| Crystal | Space group | System | Functional | Result |
|---|---|---|---|---|
| HfTa2C3 | Immm | B substituting for C (site 2 of 2), 6.67% B | DFT-r2SCAN | lattice constant a 3.199 Å; lattice constant b 4.526 Å; lattice constant c 9.596 Å; mean distance from the doped site to its 6 nearest neighbours 2.277 Å; change in volume per atom 0.596 % |
| Ga$_{3}$PAs$_{2}$ (010) | Imm2, #44 | 6.0 Å film | DFT-HSE06 | electron affinity 4.49 eV |
| PbSnTe2 | P4/mmm | (110) surface, 9.7 Å film | PET-OMAD-S (machine-learned potential) | surface energy 0.25 J/m2 |
| strontium disilicide (SrSi$_{2}$) | P4$_{1}$32, #213 | Ni atom occupying a Si lattice site, 1 in 16 | DFT-PBEsol | substitution energy -0.32 eV |
| In$_{3}$PAsSb (11$\bar{2}$0) | P3m1, #156 | 6.5 Å film | DFT-PBEsol | surface energy 0.52 J/m2 |
| Al$_{5}$GaPAs$_{2}$Sb$_{3}$ | Pm, #6 | - | DFT-PBE | hole mass (harmonic mean over directions) 0.305 m_e; energy of mixing from Ga6PAs2Sb3 and Al6PAs2Sb3 in the Pm structure 10.40 meV/atom |
| YNaOS | P3m1 | (11-20) surface, 4.2 Å film | DFT-PBEsol | computed smallest direct gap 2.915 eV |
| NaKCl2 | R-3m | (11-20) surface, 4.3 Å film | DFT (LDA) | electron affinity 1.98 eV |
| In$_{4}$Se$_{3}$S | Pm, #6 | - | PBE+D3(BJ) | hole mass (harmonic mean over directions) 0.153 m_e; shear modulus (Hill average) 15.28 GPa; Young's modulus (Hill average) 38.68 GPa; Poisson's ratio (Hill average) 0.266 |
| magnesium tin nitride (MgSnN$_{2}$) | R3m, #160 | (11$\bar{2}$0) facet, 5.1 Å film | PBE+D3(BJ) | ionization energy 4.84 eV |
| PtNi$_{3}$Al$_{4}$ | P4/mmm, #123 | - | r²SCAN+rVV10 | density of states within about 0.2 eV of the Fermi level 0.398 states/eV per atom |
| CdZn2Te3 | I-4m2 | (100) surface, 8.8 Å film | HSE06@PBE | ionization energy 5.62 eV |